DFT results

At the r²SCAN on HSE06 geometries level, the H(i)-Cl(O) associate in baddeleyite (ZrO2) (charge -1, spin 1/2, on the O site with 3 Zr at a mean 2.09 Å, about C1 symmetry, nucleus: Zr with 7 O at 2.05 to 2.34 Å and 1 Cl at 3.28 Å, 4.02 Å from the atom with the most spin) (remark: hardly checked against measurements for such a metal; much of the isotropic part may be the PAW potential's error; the isotropic part is numerically unsure by about 3 MHz; the orbital term is left out, and may be large; the isotropic part lacks core polarization; in a test radical the isotropic part was over 25% off the all-electron value) shows a ⁹¹Zr isotropic hyperfine coupling constant of 4.76 MHz.